Simulation summary

crystal  case  theory  remark  d(Al_ads–Ni_surf), shortest [Å]  shortest bond from adsorbate Al to surface Al [Å]  d(H_ads–Ni_surf), shortest [Å]  d_max(Al-C) within the adsorbate [Å]  Al-H bond length of the adsorbed species [Å]
AlH(CH3)2/NiAl(110) (Al/Ni termination, Cp precoverage 2.4 nm⁻²)  1.64 nm² cell  rev-vdW-DF2  the layer rearranges into a higher form than its reference, and a lower one may exist; the search may have missed a lower arrangement of the layer  2.49  2.93  1.57  2.01  1.87